Calculated properties

crystal & space group & system & observed & method & result \\
\hline
ordered Ga0.2Al0.8As & I-4 & S substitutional on As (SAs) & - & the study of a defect in HSE06 (with r2SCAN+rVV10's lattice and size correction) & sulfur donor binding energy below the conduction band edge with the HSE06 hybrid functional 0.09 eV; acceptor transition level of the defect above the valence band maximum (HSE06) 1.98 eV; deepest defect level from the nearest band edge (HSE06) 0.09 eV \\
Na2SrO2 & P-3m1 & - & - & DFT-r2SCAN & density ρ 3.67 g cm⁻³; decomposition energy (negative if stable) 16 meV/atom; cohesive energy E_c 3.92 eV per atom \\
KTlIn2Se4 & P4/mcc & - & - & DFT-HSE06 & computed direct band gap 2.75 eV; computed E_gap with SO coupling 2.42 eV \\
BaPd2Sn & Pnma & - & - & DFT-r2SCAN & compression modulus 58 GPa \\
Zr2IrPtAuHg & Amm2 & (100) face & - & learned potential, on a structure that it relaxed and DFT didn't & ML-potential ΔE_ads(CO) on the ML-relaxed, not DFT-relaxed, structure -1.70 eV \\
Al2TiO5 & P2/m & - & - & DFT-r2SCAN & net magnetic moment μ 0.0 μB per atom \\
SrCaCdF6 & P4/nmm & - & - & DFT-HSE06 & computed bandgap 6.0 eV \\
LiAlSn2(BO3)4 & R-3 & - & - & DFT-r2SCAN & net magnetic moment μ 0.0 μB per atom \\
dimorphite (As4S3) & - & - & density 3.58 g/cm³ (dimorphite (II), natural mineral) & r2SCAN+rVV10 & density ρ 3.60 g cm⁻³; decomposition energy (negative if stable) 14 meV/atom; cohesive energy E_c 3.19 eV per atom \\
Pd3PbSn5 & P4/nmm & - & - & DFT-r2SCAN & density ρ 8.86 g cm⁻³; decomposition energy (negative if stable) 22 meV/atom; N(E_F) 0.45 per eV per atom \\
NaAg2Mg2Ga3S8 & Pc & (010) face & - & DFT-r2SCAN & surface energy σ 0.5 J m-2 \\
InSiSe3 & P-31m & - & - & r2SCAN+rVV10 & computed bandgap 1.3 eV \\
Cu2BeGeS4 & Pmn21 & - & - & DFT-HSE06 & computed bandgap 1.9 eV \\
TaWMoAl & Pmmm & - & - & DFT-r2SCAN & density ρ 12.74 g cm⁻³; decomposition energy (negative if stable) 46 meV/atom; cohesive energy E_c 6.48 eV per atom; N(E_F) 0.36 per eV per atom \\
Pt2CuAl & I4/mmm & - & - & DFT-r2SCAN & computed bandgap 0.0 eV \\
VIr4Zn3 & Pmmn & (010) face & - & DFT-r2SCAN & surface energy σ 2.1 J m-2 \\